Computed values

## Li4Br2IClF4 (space group Amm2)
HSE06 results
calculated VBM–CBM gap: 2.11 eV

## In₂Ga₄AlP₇ (space group Imm2)
PET-OMAD-S+D3(BJ) (machine-learned potential) results
formation energy per atom: -0.32 eV atom⁻¹

## SbAsN₆ (space group R3)
PBEsol results
Debye characteristic temperature from elastic data: 467.6 K

## TiAg₃ (space group I4/mmm)
HSE06 results
DOS within ~0.4 eV of E_F: 0.398 states/eV per atom
spin polarization around the Fermi energy: 11.26 %
highest spin magnetic moment among all atomic sites: 0.934 μB

## ScCu₅S (space group P4/mmm)
SevenNet-l3i5 (machine-learned potential) results
frequency of the lowest Γ-point optical mode (negative values denote imaginary frequencies): 71.71 1/cm

## SnPbSi (space group P3m1), on the lattice of SnGeSi
LDA results
DOS within ~0.2 eV of E_F: 0.134 states/eV per atom

## Ti₄C₅ (space group I4/m)
PBEsol results
frequency of the lowest Γ-point optical mode (negative values denote imaginary frequencies): 275.9 1/cm

## MoGe (space group P4/nmm)
PBEsol results
frequency of the lowest Γ-point optical mode (negative values denote imaginary frequencies): 165.7 1/cm
ρ_ab (phonon-limited, 300 K): 16.27 μΩ-cm
phonon-limited electrical resistivity ρ_c at room temperature: 23.33 μΩ-cm
electron-phonon coupling strength λ: 0.202
electron mean free path λ (300 K): 12.37 nm

## yttrium hypocarbide electride, +3% shear strain between [11-20] and [1-100]
PBEsol results
frequency of the lowest Γ-point optical mode (negative values denote imaginary frequencies): 134.4 1/cm

## NaLi₂MoF₆ (space group R-3), -3% uniaxial strain along [0001]
HSE06 results
length of lattice vector a: 5.373 Å
unit-cell edge length c: 14.46 Å
theoretical density: 3.399 g cm⁻³
average nearest-neighbor distance ⟨d_NN⟩: 1.928 Å
shortest center-to-vertex distance in the F coordination polyhedron: 1.868 Å
longest F bond length in the first coordination shell: 2.436 Å

## Pt3Ni2Ag (space group P4/mmm)
EAM (force field) results
remark: without LO-TO splitting
highest optical phonon frequency at Γ: 243 1/cm

## zirconium trisulphide (space group P2₁/m), +3% uniaxial strain along [010]
r2SCAN+D3(BJ) results
calculated VBM–CBM gap: 1.57 eV
experiment: unstrained ZrS3 (monoclinic, P21/m): optical gap = 2.17 eV (single crystal, optical transmission)

## BaSrAsI (space group R3m), -1.6% biaxial strain in the (11-20) plane
HSE06 results
calculated VBM–CBM gap: 1.97 eV

## NaAlS₂ (space group C2/c)
r2SCAN results
remark: without LO-TO splitting
highest optical phonon frequency at Γ: 511 1/cm

## Ga₃P₂Bi (space group P3m1)
r2SCAN results
theoretical density: 5.582 g cm⁻³
average nearest-neighbor distance ⟨d_NN⟩: 2.417 Å
length of lattice vector a: 4.052 Å
unit-cell edge length c: 10.04 Å
average distance from the Bi site to its 4 nearest neighbors: 2.644 Å

## Nb₉Fe₂Ru (space group C2/m), +2% biaxial strain in the (001) plane, other dimensions held
PBEsol results
DOS within ~0.4 eV of E_F: 0.845 states/eV per atom
strain energy: 17.71 meV per atom
mean in-plane stress σ_∥ (positive = tensile): 8.530 GPa

## ZnInGaTe₄ (space group I-4)
PBEsol results
C33: 46.00 GPa
C44: 22.47 GPa
maximum zone-centre vibrational frequency of the computational cell: 207.9 1/cm
excess enthalpy over a mechanical mixture of I-4 ZnIn₂Te₄ and I-4 ZnGa₂Te₄: 1.406 meV per atom
polycrystalline Poisson's ratio ν (Hill average): 0.260
longitudinal wave speed c_L in a polycrystal: 3.148 km/s

## CaLa₂TiO₆ (space group R3)
r2SCAN results
remark: doubtful
static ε_r: 96.5

## In2SbSe (space group P4/mmm)
HSE06 results
remark: without LO-TO splitting
highest optical phonon frequency at Γ: 153 1/cm

## HfNi₄Al₃ (space group P4/mmm)
LDA results
calculated VBM–CBM gap: 0.00 eV

## Ag₂PbGeS₂Se₂ (space group C2)
PBEsol results
m_e*: 0.44 m_0

## 2H-vanadium(IV) sulfide (space group P6₃/mmc)
r2SCAN+rVV10 results
DOS within ~0.2 eV of E_F: 0.164 states/eV per atom
spin polarization around the Fermi energy: -54.09 %
highest spin magnetic moment among all atomic sites: 1.005 μB

## cotunnite-type ZrO2 (space group Pnma)
r2SCAN+D3(BJ) results
relative permittivity ε_r (electronic contribution, averaged over directions): 5.763
zero-frequency electronic refractive index (directional average): 2.401
experiment: ZrO2 (cubic, Fm-3m): refractive index = 2.15 (probably yttria-stabilised); ZrO2 (phase not stated): electronic permittivity = 4.8 (from refractive index squared)

## CaMg₃H₄As₄ (space group P2)
MACE-MPA-0 (machine-learned potential) results
bulk modulus: 32 GPa